{"formula": "SnNiPdTi", "sg": "No. 216", "xc": "r²SCAN+rVV10", "calculated energy gap [eV]": 0.00}
{"formula": "Al3NPAs", "sg": "P3m1", "case": "at 16 GPa", "xc": "r²SCAN0", "calculated energy gap [eV]": 1.26}
{"formula": "CdMgO2", "sg": "No. 160", "case": "(0001) plane strained biaxially by +3.6%, remaining dimensions unchanged", "xc": "B1WC", "calculated energy gap [eV]": 1.95}
{"formula": "Si2CN4", "sg": "No. 41", "case": "biaxially strained by +0.5% in the (001) plane", "xc": "SCAN0", "calculated energy gap [eV]": 6.87}
{"formula": "Pb2Cs2I3Cl2Br", "sg": "No. 38", "xc": "B3LYP", "calculated energy gap [eV]": 2.74}
{"formula": "AlHgSBr", "sg": "No. 156", "xc": "DD-RSH-CAM", "calculated energy gap [eV]": 2.45}
{"formula": "Zn3HgSe3Te", "sg": "No. 156", "xc": "mTASK", "calculated energy gap [eV]": 0.59}
{"formula": "MoTiN", "sg": "No. 157", "xc": "HISS", "calculated energy gap [eV]": 0.00}
{"formula": "HfCo5", "sg": "Cmmm", "xc": "HSE06", "remark": "doubtful: the cell isn't fully relaxed", "calculated energy gap [eV]": 0.00}
{"formula": "Mo3Nb2Zr", "sg": "No. 123", "xc": "HISS", "calculated energy gap [eV]": 0.00}
{"formula": "delafossite CuAlO2", "sg": "R-3m", "case": "-1% uniaxial strain along [0001]", "xc": "HSE06", "calculated energy gap [eV]": 3.60}
{"formula": "MoMn3", "sg": "No. 71", "case": "biaxially strained by -2.4% in the (001) plane", "xc": "PBEsol+DMFT", "calculated energy gap [eV]": 0.00}
{"formula": "PdIrBaO6", "sg": "No. 149", "case": "biaxially strained by -2.4% in the (0001) plane", "xc": "MS1", "calculated energy gap [eV]": 0.22}
{"formula": "IrAgNiCo", "sg": "No. 25", "case": "lattice fixed to that of CoNiAgCu", "xc": "HSE06", "calculated energy gap [eV]": 0.00}
{"formula": "zinc-blende ZnSe", "sg": "F-43m", "xc": "HSE06", "calculated energy gap [eV]": 2.44, "measured": "band gap = 2.7 eV (zincblende, 298 K)"}
{"formula": "In2ScAlN4", "sg": "No. 166", "xc": "HSE06", "calculated energy gap [eV]": 2.92}